Calculated properties

CeHf3N4 [R-3m, rhombohedral] by r2SCAN meta-GGA => states at the Fermi level 0.39 per eV per atom
NiPd6Sb [C2/m, monoclinic] by r2SCAN meta-GGA => states at the Fermi level 0.41 per eV per atom
Ca4AgCd3 [R-3m, rhombohedral] by r2SCAN meta-GGA => states at the Fermi level 0.49 per eV per atom
Y8RuPd2 [C2/m, monoclinic] by r2SCAN meta-GGA => states at the Fermi level 0.95 per eV per atom
PrCdGa [P-62m, hexagonal] by r2SCAN meta-GGA => states at the Fermi level 0.13 per eV per atom
La2Sn3 [P-1, triclinic] by r2SCAN meta-GGA => states at the Fermi level 0.43 per eV per atom
Ca2Mn2C3 [C2/m] by r2SCAN meta-GGA => states at the Fermi level 0.34 per eV per atom
EuYPb6 [P4/mmm, tetragonal] by r2SCAN meta-GGA => states at the Fermi level 0.65 per eV per atom
LaAuGe [P63mc] by r2SCAN meta-GGA => states at the Fermi level 0.19 per eV per atom
Ir2Al2Si [P-3m1] by r2SCAN meta-GGA => states at the Fermi level 0.35 per eV per atom
Mg3Pt4In4 [Immm] by r2SCAN meta-GGA => states at the Fermi level 0.36 per eV per atom
La12In3Bi [P4/mmm] by r2SCAN meta-GGA => states at the Fermi level 1.24 per eV per atom